Calculations on MoNb₃O₈ (space group Cmmm) (under biaxial strain of -3% in the (100) plane, other dimensions fixed) with DFT (r2SCAN) yield a magnetic moment per atom of 0.21 μB/atom. Calculations on Co₃FeMnNi₃ (space group P4mm) (+2% [110] uniaxial strain) with DFT-PBEsol yield a magnetic moment per atom of 1.36 μB/atom. Calculations on AlCoRuSn (space group P4mm) with DFT-PBE yield a magnetic moment per atom of 0.10 μB/atom. With DFT (r2SCAN), we obtain for Sr2HfRuO6 (space group P4/mmm) a magnetic moment per atom of 0.20 μB/atom. Calculations on CoNiRu₂ (space group P2/m) with LAK yield a magnetic moment per atom of 1.34 μB/atom. With PBE+U, we obtain for HgO₈Pt₂V₂ (space group Fddd) a magnetic moment per atom of 0.00 μB/atom. With DFT-PBEsol, we obtain for AgIr₆Ni (space group P-6m2) a magnetic moment per atom of 0.26 μB/atom. With DFT-PBEsol, we obtain for O₆Ti₃V (space group Pm) (-2% [010] uniaxial strain) a magnetic moment per atom of 0.00 μB/atom.